| compound | system | method | remark | result |
|---|---|---|---|---|
| [WO(O2)(OH)2(H2O)2](aq) ⇌ [WO2(O2)(OH)]⁻(aq) + 2 H2O + H⁺(aq) | ligand, in any protonation state: peroxide | ωB97M-V/SMD//B3LYP-D4 with no outer waters and a literature proton hydration energy | this method missed its lab check; the method's mean absolute error on like measurements is 4.1 log units | pKa at 25 °C -2.5; standard Gibbs energy of reaction at 25 °C -14.3 kJ/mol |
| acid dissociation [Al(OH)(H2O)5]²⁺ ⇌ [Al(OH)2(H2O)3]⁺ + H2O + H⁺ in water | - | ωB97M-V/SMD//B3LYP-D4 with no outer waters and a literature proton hydration energy | this method missed its lab check; the method's mean absolute error on like measurements is 4.1 log units | pKa at 25 °C -0.9; standard Gibbs energy of reaction at 25 °C -5.3 kJ/mol |
| reaction [Au(OH)2(H2O)2]⁺(aq) ⇌ [Au(OH)3(H2O)](aq) + H⁺(aq) | - | r2SCAN-D4/SMD//B3LYP-D4 with no outer waters and a literature proton hydration energy | the same calculation in ωB97M-V/SMD missed its lab check; the method's mean absolute error on like measurements is 4.0 log units | pKa at 25 °C -2.7 |
| aqueous equilibrium H2P2O7²⁻ ⇌ HP2O7³⁻ + H⁺ | ligand, in any protonation state: pyrophosphate | ωB97M-V/C-PCM//B3LYP-D4 with no outer waters and a literature proton hydration energy | the same calculation in ωB97M-V/SMD missed its lab check | pKa at 25 °C 16.5 |
| ionization equilibrium [Ni(C6H5O7)(H2O)3]⁻ ⇌ H⁺ + [Ni(C6H5O7)(OH)(H2O)2]²⁻ in water | ligand, in any protonation state: citrate | r2SCAN-D4/SMD//B3LYP-D4 with no outer waters and a literature proton hydration energy | the same calculation in ωB97M-V/SMD missed its lab check; the method's mean absolute error on like measurements is 4.0 log units | pKa at 25 °C 14.9 |
| proton dissociation step [YCl(H2O)7]^2+ <=> [YCl(OH)(H2O)6]^+ + H^+ in water | - | ωB97M-V/C-PCM//B3LYP-D4 with no outer waters and a literature proton hydration energy | the same calculation in ωB97M-V/SMD missed its lab check | pKa at 25 °C 3.3 |
| [WO2(OH)2(H2O)2](aq) ⇌ [WO3(OH)]⁻(aq) + 2 H2O + H⁺(aq) | - | LC-ωPBE-D3(BJ)/SMD//B3LYP-D4 with no outer waters and a literature proton hydration energy | the same calculation in ωB97M-V/SMD missed its lab check; the method's mean absolute error on like measurements is 4.1 log units | pKa at 25 °C 1.3 |
| ionization equilibrium [BF3(OH)]⁻ ⇌ H⁺ + [BOF3]²⁻ in water | - | LC-ωPBE-D3(BJ)/SMD//B3LYP-D4 with no outer waters and a literature proton hydration energy | the same calculation in ωB97M-V/SMD missed its lab check; the method's mean absolute error on like measurements is 4.1 log units | pKa at 25 °C 28.9 |
| the aqueous equilibrium [Fe(OH)3(H2O)3] ⇌ [Fe(OH)4]⁻ + 2 H2O + H⁺ | - | ωB97M-V/SMD//B3LYP-D4 with no outer waters and a literature proton hydration energy | this method missed its lab check; the method's mean absolute error on like measurements is 4.1 log units | pKa at 25 °C 0.9; standard Gibbs energy of reaction at 25 °C 5.4 kJ/mol |
| the aqueous equilibrium [Ni(HO2)(H2O)5]⁺ ⇌ [Ni(HO2)(OH)(H2O)4] + H⁺ | ligand, in any protonation state: peroxide | r2SCAN-D4/SMD//B3LYP-D4 with 12 explicit outer waters | the same calculation in ωB97M-V/SMD missed its lab check; the method's mean absolute error on like measurements is 2.6 log units | pKa at 25 °C 5.3 |
| proton dissociation step [Ga(C2H4NO2)(H2O)4]^2+ <=> [Ga(C2H4NO2)(OH)(H2O)3]^+ + H^+ in water | ligand, in any protonation state: glycinate | r2SCAN-D4/SMD//B3LYP-D4 with no outer waters and a literature proton hydration energy | the same calculation in ωB97M-V/SMD missed its lab check; the method's mean absolute error on like measurements is 4.0 log units | pKa at 25 °C -1.5 |
| loss of H⁺ and H2O from [Pb(H2PO4)(H2O)4]⁺ to give [Pb(HPO4)(H2O)3] in water | ligand, in any protonation state: phosphate | LC-ωPBE-D3(BJ)/SMD//B3LYP-D4 with no outer waters and a literature proton hydration energy | the same calculation in ωB97M-V/SMD missed its lab check; the method's mean absolute error on like measurements is 4.1 log units | pKa at 25 °C 3.3 |
| reaction [Cu(HSO4)(H2O)5]⁺(aq) ⇌ [Cu(SO4)(H2O)5](aq) + H⁺(aq) | ligand, in any protonation state: sulfate | PBE0-D3(BJ)/SMD//B3LYP-D4 with 12 explicit outer waters | the same calculation in ωB97M-V/SMD missed its lab check; the method's mean absolute error on like measurements is 2.2 log units | pKa at 25 °C -2.7 |
| proton dissociation step [IrCl(H2O)5]^2+ <=> [IrCl(OH)(H2O)4]^+ + H^+ in water | - | ωB97M-V/SMD//B3LYP-D4 with 12 explicit outer waters plus a DLPNO-CCSD(T) correction found without them | the same calculation in ωB97M-V/SMD missed its lab check; the method's mean absolute error on like measurements is 1.9 log units | pKa at 25 °C 3.3 |
| formation of [NbO(C2H3O2)(OH)3(H2O)]⁻ from [NbO(C2H3O2)(OH)2(H2O)] and H2O in aqueous solution with release of H⁺ | ligand, in any protonation state: acetate | r2SCAN-D4/SMD//B3LYP-D4 with no outer waters and a literature proton hydration energy | the same calculation in ωB97M-V/SMD missed its lab check; the method's mean absolute error on like measurements is 4.0 log units | pKa at 25 °C 4.4 |
| reaction [Mn(OH)2(H2O)4]⁺(aq) ⇌ [Mn(OH)3(H2O)3](aq) + H⁺(aq) | - | ωB97M-V/C-PCM//B3LYP-D4 with no outer waters and a literature proton hydration energy | the same calculation in ωB97M-V/SMD missed its lab check | pKa at 25 °C 2.5 |
| dissociation of aqueous [ZnCl2(H2O)2] into H⁺ and [ZnCl2(OH)(H2O)]⁻ | - | ωB97M-V/SMD//B3LYP-D4 with 12 explicit outer waters | this method missed its lab check; the method's mean absolute error on like measurements is 1.6 log units | pKa at 25 °C 9.2; standard Gibbs energy of reaction at 25 °C 52.2 kJ/mol |
| acid dissociation equilibrium C2H4O2S ⇌ H⁺ + C2H3O2S⁻ in aqueous solution | ligand, in any protonation state: thioglycolate | r2SCAN-D4/SMD//B3LYP-D4 with 12 explicit outer waters | the method's mean absolute error on like measurements is 2.0 log units | pKa at 25 °C 3.5 |
| loss of H⁺ and H2O from [Cu(NH3)(H2O)2]⁺ to give [Cu(NH3)(OH)] in water | - | ωB97M-V/SMD//B3LYP-D4 with no outer waters and a literature proton hydration energy | this method missed its lab check; the method's mean absolute error on like measurements is 4.1 log units | pKa at 25 °C 6.1; standard Gibbs energy of reaction at 25 °C 34.8 kJ/mol |
| the aqueous equilibrium C6H21N4³⁺ ⇌ C6H20N4²⁺ + H⁺ | ligand, in any protonation state: triethylenetetramine | ωB97M-V/SMD//B3LYP-D4 with 12 explicit outer waters | the method's mean absolute error on like measurements is 1.1 log units | pKa at 25 °C 8.2; standard Gibbs energy of reaction at 25 °C 46.6 kJ/mol |
| reaction [AlCl2(H2O)4]⁺(aq) ⇌ [AlCl2(OH)(H2O)3](aq) + H⁺(aq) | - | DLPNO-CCSD(T)/CBS//B3LYP-D4 plus ωB97M-V/SMD solvation with no outer waters and a literature proton hydration energy | the same calculation in ωB97M-V/SMD missed its lab check; the method's mean absolute error on like measurements is 4.4 log units; a structure keeps a stray imaginary mode | pKa at 25 °C 3.2 |
| dissociation of protonated C2H3N3 in water (C2H4N3⁺ ⇌ C2H3N3 + H⁺) | ligand, in any protonation state: 1,2,3-triazole | PBE0-D3(BJ)/SMD//B3LYP-D4 with no outer waters and a literature proton hydration energy | the same calculation in ωB97M-V/SMD missed its lab check; the method's mean absolute error on like measurements is 3.8 log units | pKa at 25 °C 0.1 |
| dissociation of aqueous [PtCl2(OH)2(H2O)2] into H⁺ and [PtCl2(OH)3(H2O)]⁻ | - | ωB97M-V/SMD//B3LYP-D4 with 12 explicit outer waters plus a DLPNO-CCSD(T) correction found without them | the same calculation in ωB97M-V/SMD missed its lab check; the method's mean absolute error on like measurements is 1.9 log units | pKa at 25 °C 2.1 |
| [Co(C2H3N3)(H2O)5]3+ = [Co(C2H3N3)(OH)(H2O)4]2+ + H+ (aqueous) | ligand, in any protonation state: 1,2,4-triazole | PBE0-D3(BJ)/SMD//B3LYP-D4 with no outer waters and a literature proton hydration energy | the same calculation in ωB97M-V/SMD missed its lab check; the method's mean absolute error on like measurements is 4.1 log units | pKa at 25 °C -3.6 |
| the aqueous equilibrium [Zr(OH)4(H2O)2] ⇌ [Zr(OH)5(H2O)]⁻ + H⁺ | - | PBE0-D3(BJ)/SMD//B3LYP-D4 with no outer waters and a literature proton hydration energy | the same calculation in ωB97M-V/SMD missed its lab check; the method's mean absolute error on like measurements is 4.1 log units | pKa at 25 °C 12.0 |
| loss of H⁺ and H2O from [In(C4H4O6)(H2O)4]⁺ to give [In(C4H4O6)(OH)(H2O)2] in water | ligand, in any protonation state: L-tartrate | r2SCAN-D4/SMD//B3LYP-D4 with no outer waters and a literature proton hydration energy | the same calculation in ωB97M-V/SMD missed its lab check; the method's mean absolute error on like measurements is 4.0 log units | pKa at 25 °C 1.7 |
| ionization equilibrium [Si(C4H4O6)(OH)3]⁻ ⇌ H⁺ + [Si(C4H3O6)(OH)3]²⁻ in water | ligand, in any protonation state: L-tartrate | PBE0-D3(BJ)/SMD//B3LYP-D4 with 12 explicit outer waters | the same calculation in ωB97M-V/SMD missed its lab check; the method's mean absolute error on like measurements is 2.2 log units | pKa at 25 °C -0.5 |
| aqueous equilibrium [CoF3(H2O)2]⁻ ⇌ [CoF3(OH)]²⁻ + H2O + H⁺ | - | r2SCAN-D4/SMD//B3LYP-D4 with no outer waters and a literature proton hydration energy | the same calculation in ωB97M-V/SMD missed its lab check; the method's mean absolute error on like measurements is 4.0 log units | pKa at 25 °C 12.6 |
| proton dissociation step [Cr(OH)(H2O)5]^2+ <=> [Cr(OH)2(H2O)4]^+ + H^+ in water | - | PBE0-D3(BJ)/SMD//B3LYP-D4 with 12 explicit outer waters | the same calculation in ωB97M-V/SMD missed its lab check; the method's mean absolute error on like measurements is 2.2 log units | pKa at 25 °C 3.7 |
| formation of [B(OH)4]⁻ from [B(OH)3] and H2O in aqueous solution with release of H⁺ | - | DLPNO-CCSD(T)/CBS//B3LYP-D4 plus ωB97M-V/SMD solvation with no outer waters and a literature proton hydration energy | the same calculation in ωB97M-V/SMD missed its lab check; the method's mean absolute error on like measurements is 4.4 log units | pKa at 25 °C 15.1 |
| dissociation of aqueous [Hf(HPO4)(OH)2(H2O)3] into H⁺ and [Hf(HPO4)(OH)3(H2O)2]⁻ | ligand, in any protonation state: phosphate | LC-ωPBE-D3(BJ)/SMD//B3LYP-D4 with no outer waters and a literature proton hydration energy | the same calculation in ωB97M-V/SMD missed its lab check; the method's mean absolute error on like measurements is 4.1 log units | pKa at 25 °C 3.8 |
| proton dissociation step [HfF(OH)(H2O)5]^2+ <=> [HfF(OH)2(H2O)4]^+ + H^+ in water | - | DLPNO-CCSD(T)/CBS//B3LYP-D4 plus ωB97M-V/SMD solvation with no outer waters and a literature proton hydration energy | the same calculation in ωB97M-V/SMD missed its lab check; the method's mean absolute error on like measurements is 4.4 log units | pKa at 25 °C 0.1 |